According to hybrid DFT (HSE06), TiLi<sub>2</sub>N<sub>2</sub> (C2/c) has a formation energy of -1.15 eV atom⁻¹.

At the r2SCAN+rVV10 level, hexagonal perovskite rubidium magnesium hydride (P6<sub>3</sub>/mmc) shows a calculated E<sub>g</sub> of 3.28 eV.

According to DFT (r2SCAN), Mo<sub>2</sub>SeI<sub>2</sub> (P1) has a cell volume per atom of 29.2 Å³/atom.

At the DFT (r2SCAN) level, Mn2Ge (P-62m) shows a maximum local moment m<sub>max</sub> of 3.41 Bohr magnetons, a μ_0M_s of 1.73 T, a magnitude of the spin polarisation P at the Fermi energy of 61 % and an energetic preference for ferromagnetism over the lowest-lying alternative ordering of 58 meV per magnetic atom.